DFT results

- RbSmS₂(10-11) deposited on CuGaSe₂(110): r²SCAN+rVV10 ideal work of separation 0.443 J/m², minimum interfacial distance 2.25 angstrom, dipole potential step across the interface -1.71 eV
- Ag(110) deposited on BaMgF₄(010): r²SCAN+rVV10 (remark: this method failed a lab check: work of separation) ideal work of separation 0.506 J/m²